DFT results

According to r2SCAN, Ta2Fe (I4/mcm) has a heat of formation of -0.01 eV per atom.

According to r2SCAN, LiGd2Os (Fm-3m) has a highest magnetic moment on any atom of 7.17 μ_B, a μ_0M_s of 2.01 T, an absolute DOS spin polarization at E_F of 45 % and an energetic preference for ferromagnetism over the lowest-lying alternative ordering of 11 meV per magnetic atom.

According to PBE0, Cs2LiAlCl6 (Fm-3m) has a calculated band-gap energy of 6.10 eV.

According to r2SCAN, Sr3Cr2Re2O12 (P-4m2) has a volume per atom of 12.1 Å³ per atom.

At the HSE06 level, Ag2CaSiSe4 (I-42m) shows a calculated smallest valence-to-conduction band separation at the same k-point of 1.54 eV, a theoretical density of 5.09 g/cm^3 and an energy above the convex hull of competing phases of 34 meV/atom.

At the HSE06 level, calcium heptafluorotantalate (CaTaF7) (Imma) shows a calculated smallest valence-to-conduction band separation at the same k-point of 7.04 eV and a theoretical density of 2.88 g/cm^3.

At the PBE level, cubic Laves phase PuMn2 shows a highest magnetic moment on any atom of 4.65 μ_B, a μ_0M_s of 0.21 T and an absolute DOS spin polarization at E_F of 75 %.

According to PBE, Na3AgO2 (Ibam) has a calculated band-gap energy of 1.17 eV.

According to r2SCAN, Tb6OsIr (Amm2) (remark: 4f moments left out) has a total magnetic moment per atom of 0.00 μB per atom.

According to r2SCAN, CePtSn (Cmc21) has a theoretical density of 10.51 g/cm^3, an energy above the convex hull of competing phases of 53 meV/atom, a cohesive energy of 5.37 eV per atom and a DOS at the Fermi level of 0.52 per eV per atom.

According to PBEsol with ACBN0's U's, tetragonal silver indium sulfide has a site-averaged ACBN0 Hubbard correction U for the p manifold of the anion with the highest electronegativity of 2.3 eV.

At the PBEsol level, Li5Sn (Immm) shows a total magnetic moment per atom of 0.00 μB per atom.